Calculated properties

We ran r2SCAN + SOC on Sr₄SbPO [I4mm] and found that its Seebeck coefficient at zero doping and 900 K with 1/τ(E) ∝ DOS(E) is -692 uV/K.
When rock-salt GaN is calculated with r2SCAN + SOC (remark: The undoped crystal's own electrons and holes change the coefficient by 10 μV/K or more up to 10¹⁸ per cm³ at 900 K, and the second set's often at heavier doping and lower temperature too. Those values hang on the gap, and on giving electrons and holes the same relaxation time. r2SCAN usually makes a gap too narrow. HSE06 gives these bands a gap of 1.90 eV), the Seebeck coefficient at zero doping and 900 K with 1/τ(E) ∝ DOS(E) is -638 uV/K.
When MgY₂Te₄ [C2/m] is calculated with r2SCAN + SOC (remark: The undoped crystal's own electrons and holes change the coefficient by 10 μV/K or more up to 10¹⁸ per cm³ at 900 K, and the second set's often at heavier doping and lower temperature too. Those values hang on the gap, and on giving electrons and holes the same relaxation time. r2SCAN usually makes a gap too narrow. HSE06 gives these bands a gap of 1.25 eV), the Seebeck coefficient at zero doping and 600 K with 1/τ(E) ∝ DOS(E) is 587 uV/K and the Seebeck coefficient at zero doping and 900 K with 1/τ(E) ∝ DOS(E) is 377 uV/K.
We ran HSE06 + SOC on NbO₂ [C2/m] and found that its Seebeck coefficient at zero doping and 300 K with 1/τ(E) ∝ DOS(E) is -390 uV/K, its Seebeck coefficient at zero doping and 600 K with 1/τ(E) ∝ DOS(E) is -268 uV/K and its Seebeck coefficient at zero doping and 900 K with 1/τ(E) ∝ DOS(E) is -214 uV/K.
We ran r2SCAN + SOC on WC-type ZrTe (remark: The undoped crystal's own electrons and holes change the coefficient by 10 μV/K or more up to 10²⁰ per cm³ at 300 K, up to 10²⁰ at 600 K and up to 10²¹ at 900 K, and the second set's often at heavier doping and lower temperature too. Those values hang on the overlap, and on giving electrons and holes the same relaxation time. r2SCAN can close a real gap. HSE06 gives these bands no gap) and found that its Seebeck coefficient at zero doping and 300 K with 1/τ(E) ∝ DOS(E) is 67 uV/K, its Seebeck coefficient at zero doping and 600 K with 1/τ(E) ∝ DOS(E) is 61 uV/K and its Seebeck coefficient at zero doping and 900 K with 1/τ(E) ∝ DOS(E) is 53 uV/K.
We ran r2SCAN + SOC on MoW₃S₈ [P6̄m2] (remark: The undoped crystal's own electrons and holes change the coefficient by 10 μV/K or more up to 10¹⁸ per cm³ at 900 K, and the second set's often at heavier doping and lower temperature too. Those values hang on the gap, and on giving electrons and holes the same relaxation time. r2SCAN usually makes a gap too narrow) and found that its Seebeck coefficient at zero doping and 600 K with 1/τ(E) ∝ DOS(E) is 355 uV/K and its Seebeck coefficient at zero doping and 900 K with 1/τ(E) ∝ DOS(E) is 333 uV/K.
We ran HSE06 + SOC on In₂CuAsTe₂ [I4̄m2] and found that its Seebeck coefficient at zero doping and 300 K with 1/τ(E) ∝ DOS(E) is -738 uV/K, its Seebeck coefficient at zero doping and 600 K with 1/τ(E) ∝ DOS(E) is -361 uV/K and its Seebeck coefficient at zero doping and 900 K with 1/τ(E) ∝ DOS(E) is -236 uV/K.
We ran HSE06 + SOC on La2BiO5 [P21/c] and found that its Seebeck coefficient at zero doping and 300 K with 1/τ(E) ∝ DOS(E) is 34 uV/K, its Seebeck coefficient at zero doping and 600 K with 1/τ(E) ∝ DOS(E) is 27 uV/K and its Seebeck coefficient at zero doping and 900 K with 1/τ(E) ∝ DOS(E) is 14 uV/K.
We ran HSE06 + SOC on Ca₄BaTe₅ [C2/m] and found that its Seebeck coefficient at zero doping and 900 K with 1/τ(E) ∝ DOS(E) is -79 uV/K.
We ran r2SCAN + SOC on SrLiN [P4₂/mmc] (remark: The undoped crystal's own electrons and holes change the coefficient by 10 μV/K or more up to 10¹⁸ per cm³ at 600 K and up to 10¹⁹ at 900 K, and the second set's often at heavier doping and lower temperature too. Those values, of which some even have their sign reversed, hang on the gap, and on giving electrons and holes the same relaxation time. r2SCAN usually makes a gap too narrow. HSE06 gives these bands a gap of 1.14 eV) and found that its Seebeck coefficient at zero doping and 600 K with 1/τ(E) ∝ DOS(E) is -544 uV/K and its Seebeck coefficient at zero doping and 900 K with 1/τ(E) ∝ DOS(E) is -370 uV/K.
When YInS2 [R3m] is calculated with r2SCAN + SOC, the Seebeck coefficient at zero doping and 600 K with 1/τ(E) ∝ DOS(E) is 896 uV/K and the Seebeck coefficient at zero doping and 900 K with 1/τ(E) ∝ DOS(E) is 616 uV/K.
When wurtzite CdSe [P63mc] is calculated with HSE06 + SOC, the Seebeck coefficient at zero doping and 900 K with 1/τ(E) ∝ DOS(E) is -807 uV/K.
We ran HSE06 + SOC on Ru₂As₃P [Pm] and found that its Seebeck coefficient at zero doping and 600 K with 1/τ(E) ∝ DOS(E) is 529 uV/K and its Seebeck coefficient at zero doping and 900 K with 1/τ(E) ∝ DOS(E) is 281 uV/K.
We ran r2SCAN + SOC on InBiSeS₂ [P2₁/m] (remark: The undoped crystal's own electrons and holes change the coefficient by 10 μV/K or more up to 10¹⁸ per cm³ at 900 K, and the second set's often at heavier doping and lower temperature too. Those values hang on the gap, and on giving electrons and holes the same relaxation time. r2SCAN usually makes a gap too narrow. HSE06 gives these bands a gap of 1.35 eV) and found that its Seebeck coefficient at zero doping and 600 K with 1/τ(E) ∝ DOS(E) is -861 uV/K and its Seebeck coefficient at zero doping and 900 K with 1/τ(E) ∝ DOS(E) is -557 uV/K.
When AgTmSi [P6̄2m] is calculated with r2SCAN + SOC (remark: The undoped crystal's own electrons and holes change the coefficient by 10 μV/K or more up to 10²¹ per cm³ at 300 K, up to 10²¹ at 600 K and up to 10²¹ at 900 K, and the second set's often at heavier doping and lower temperature too. Those values, of which some even have their sign reversed, hang on the overlap, and on giving electrons and holes the same relaxation time. r2SCAN can close a real gap. In the DFT code and without spin-orbit coupling, HSE06 gives these bands no gap), the Seebeck coefficient at zero doping and 300 K with 1/τ(E) ∝ DOS(E) is -24 uV/K, the Seebeck coefficient at zero doping and 600 K with 1/τ(E) ∝ DOS(E) is -32 uV/K and the Seebeck coefficient at zero doping and 900 K with 1/τ(E) ∝ DOS(E) is -31 uV/K.
When SnCuSbSe₃ [P2₁/m] is calculated with HSE06 + SOC, the Seebeck coefficient at zero doping and 300 K with 1/τ(E) ∝ DOS(E) is -56 uV/K, the Seebeck coefficient at zero doping and 600 K with 1/τ(E) ∝ DOS(E) is 150 uV/K and the Seebeck coefficient at zero doping and 900 K with 1/τ(E) ∝ DOS(E) is 131 uV/K.
When C₇H₂Ag₂O₆ [C2/c] is calculated with r2SCAN + SOC, the Seebeck coefficient at zero doping and 900 K with 1/τ(E) ∝ DOS(E) is 762 uV/K.
We ran HSE06 + SOC on GaHgSbTe [R3m] and found that its Seebeck coefficient at zero doping and 300 K with 1/τ(E) ∝ DOS(E) is -102 uV/K, its Seebeck coefficient at zero doping and 600 K with 1/τ(E) ∝ DOS(E) is -77 uV/K and its Seebeck coefficient at zero doping and 900 K with 1/τ(E) ∝ DOS(E) is -60 uV/K.
We ran r2SCAN + SOC on AgYSrTe₂S [Cmcm] (remark: The undoped crystal's own electrons and holes change the coefficient by 10 μV/K or more up to 10¹⁸ per cm³ at 900 K, and the second set's often at heavier doping and lower temperature too. Those values hang on the gap, and on giving electrons and holes the same relaxation time. r2SCAN usually makes a gap too narrow. HSE06 gives these bands a gap of 1.39 eV) and found that its Seebeck coefficient at zero doping and 600 K with 1/τ(E) ∝ DOS(E) is -183 uV/K and its Seebeck coefficient at zero doping and 900 K with 1/τ(E) ∝ DOS(E) is -183 uV/K.
When Ba2TiSe3S [Immm] is calculated with HSE06 + SOC, the Seebeck coefficient at zero doping and 300 K with 1/τ(E) ∝ DOS(E) is -410 uV/K, the Seebeck coefficient at zero doping and 600 K with 1/τ(E) ∝ DOS(E) is -338 uV/K and the Seebeck coefficient at zero doping and 900 K with 1/τ(E) ∝ DOS(E) is -257 uV/K.
We ran r2SCAN + SOC on B2 TiRu [Pm-3m] (remark: The undoped crystal's own electrons and holes change the coefficient by 10 μV/K or more up to 10²¹ per cm³ at 300 K, up to 10²¹ at 600 K and up to 10²¹ at 900 K, and the second set's often at heavier doping and lower temperature too. Those values hang on the overlap, and on giving electrons and holes the same relaxation time. HSE06 gives these bands no gap) and found that its Seebeck coefficient at zero doping and 300 K with 1/τ(E) ∝ DOS(E) is 4 uV/K, its Seebeck coefficient at zero doping and 600 K with 1/τ(E) ∝ DOS(E) is 8 uV/K and its Seebeck coefficient at zero doping and 900 K with 1/τ(E) ∝ DOS(E) is 12 uV/K.
We ran r2SCAN + SOC on In₂Te₂Se [I4₁md] and found that its Seebeck coefficient at zero doping and 900 K with 1/τ(E) ∝ DOS(E) is 143 uV/K.
When Cu2ZnGeSe2S2 [Pmn21] is calculated with r2SCAN + SOC (remark: The undoped crystal's own electrons and holes change the coefficient by 10 μV/K or more up to 10¹⁸ per cm³ at 600 K and up to 10¹⁹ at 900 K, and the second set's often at heavier doping and lower temperature too. Those values, of which some even have their sign reversed, hang on the gap, and on giving electrons and holes the same relaxation time. r2SCAN usually makes a gap too narrow. HSE06 gives these bands a gap of 1.45 eV), the Seebeck coefficient at zero doping and 600 K with 1/τ(E) ∝ DOS(E) is -521 uV/K and the Seebeck coefficient at zero doping and 900 K with 1/τ(E) ∝ DOS(E) is -346 uV/K.
When CaAgBi [P63/mmc] is calculated with r2SCAN + SOC (remark: The undoped crystal's own electrons and holes change the coefficient by 10 μV/K or more up to 10²⁰ per cm³ at 300 K, up to 10²⁰ at 600 K and up to 10²⁰ at 900 K, and the second set's often at heavier doping and lower temperature too. Those values, of which some even have their sign reversed, hang on the overlap, and on giving electrons and holes the same relaxation time. r2SCAN can close a real gap. HSE06 gives these bands no gap), the Seebeck coefficient at zero doping and 300 K with 1/τ(E) ∝ DOS(E) is 0 uV/K, the Seebeck coefficient at zero doping and 600 K with 1/τ(E) ∝ DOS(E) is 20 uV/K and the Seebeck coefficient at zero doping and 900 K with 1/τ(E) ∝ DOS(E) is 21 uV/K.